Nb at an Ru site in a-Ru46W28N26 (arithmetic mean over sites) was studied in r2SCAN (remark: not checked against measurements; a learned potential made the glass; only 1 site gave a value; sites were chosen for an easy hop of the host's atom), where its E_bind to an adjacent Ru vacancy (> 0 for attraction) equals 0.29 eV and its activation energy offset from ruthenium self-diffusion by vacancy hopping (migration energy difference minus vacancy binding energy) equals -1.19 eV.
Within r2SCAN, Ta at an Ru site in a-Ru46W28N26 (arithmetic mean over sites) (remark: not checked against measurements; a learned potential made the glass; only 1 site gave a value; sites were chosen for an easy hop of the host's atom) is found to have an E_bind to an adjacent Ru vacancy (> 0 for attraction) of 0.25 eV and an activation energy offset from ruthenium self-diffusion by vacancy hopping (migration energy difference minus vacancy binding energy) of -1.07 eV.
B at an Ru site in a-Ru37Ta37N26 (arithmetic mean over sites) was studied in PBEsol on r2SCAN geometries (remark: not checked against measurements; a learned potential made the glass; only 1 site gave a value; sites were chosen for an easy hop of the host's atom), where its E_bind to an adjacent Ru vacancy (> 0 for attraction) equals 0.57 eV and its activation energy offset from ruthenium self-diffusion by vacancy hopping (migration energy difference minus vacancy binding energy) equals -0.92 eV.